[harmonic transition-state theory on r²SCAN+rVV10//rev-vdW-DF2] surface step CH3CH(CH3)NCHCNC(CH2)CH3* + O* → CH3CH(CH3)NCHCNC(CH2)CH2* + OH* on the (111) face of nickel (remark: the same calculation in rev-vdW-DF2 missed its lab check on barriers; its magnetic state may differ from rev-vdW-DF2's; the barrier may be too low, as DFT didn't follow the whole path): log10 of the forward rate constant in s⁻¹ at 200 °C, per site at unit coverages = 1.4, log10 of the forward rate constant in s⁻¹ at 300 °C, per site at unit coverages = 3.4, log10 of the forward rate constant in s⁻¹ at 400 °C, per site at unit coverages = 4.7, common logarithm of the rate constant of the back reaction in s⁻¹ per site, at 300 °C and unit coverages = 2.8
[r²SCAN+rVV10] polar o-phase (Pca21) Hf0.5Zr0.5O2 (001) layer between two grounded Co-terminated CoSi2 (001) contacts, abrupt-interface monodomain model, ordered alloy, film thickness of 8 cation sheets, CoSi2 in the fluorite structure epitaxially strained to the film, P vs. cubic fluorite (remark: not checked against measurements; the electrode is strained by up to 5.1%): ratio of the out-of-plane polarization in the middle of the film to that of the bulk = 125 %
[r²SCAN+rVV10] amorphous SiO2 slab terminated with OH at an areal density of 4.1 nm⁻², etch step (*O)2SiF2 + H2S(g) → (*O)SiF2(SH) + *OH (H2S breaking the Si-O back bond; once the site has reacted with 1 HF), reacting Si: initial d(Si-F) = 1.57, 1.58 Å, d(Si-O) = 1.60, 1.61 Å, 1.61 Å bond broken, 1.45 nm² supercell (remark: one patch of a glass that a learned potential made; one site of one small amorphous model; the surface is metastable, as it has a lower form): slab HOMO energy vs. vacuum before the reaction step = -8.03 eV, slab conduction band minimum (CBM) including surface states, relative to vacuum, before reaction = -1.70 eV, out-of-plane dipole change per cell at the transition state (relative to the surface before reaction, positive outwards) = -0.20 e Å
[RPBE//rev-vdW-DF2] adsorbed CH3C on the Ru/Si-terminated (110) surface of CsCl-type RuSi, cell cross-section 0.97 nm^2 (remark: not checked against measurements): integral formation energy per adsorbate at 9.3 nm⁻², CH4(g)/H2(g) references = 3.22 eV, integral formation energy per adsorbate at 10.3 nm⁻², CH4(g)/H2(g) references = 3.39 eV
[ωB97X-D3(BJ)] gas-phase protolysis IrCp(CO)2 + HI → IrI(CO)2 + CpH: singlet TS entropy relative to isolated reactants (T = 298 K, p = 1 bar) = -143.0 J/(mol K), zero-point energy correction to the activation enthalpy from separated reactants (singlet pathway) = -1.4 kJ mol⁻¹
[PBE0-D3(BJ)/SMD//B3LYP-D4 with no outer waters] [Ni(H2O)6]²⁺ + C5HF6O2⁻ = [Ni(C5HF6O2)(H2O)4]⁺ + 2 H2O (aqueous), ligand, in any protonation state: hexafluoroacetylacetonate (remark: the same calculation in ωB97M-V/SMD missed its lab check; the method's mean absolute error on like measurements is 8.8 log units): log stability constant (log₁₀ K) at 25 °C = 8.3
[PBE0-D3(BJ)] the gas-phase reaction Zr(nBu)Cl3 → ZrHCl3 + C4H8, C4H8: 1-butene: imaginary frequency of the transition state (absolute value) = 130 cm^-1, length of the C-H bond being cleaved at the first-order saddle point = 1.935 Å, length of the Zr-C bond being cleaved at the first-order saddle point = 2.520 Å, d_TS(Zr-H), forming bond = 1.840 Å
[PBE0-D3(BJ)//ωB97X-D3(BJ)] gas-phase ion-pair formation e⁻ + SiMe2(iPr) → SiMe2⁻ + iPr⁺ + e⁻ (remark: not checked against measurements): thermochemical reaction threshold ΔE(0 K) = 9.27 eV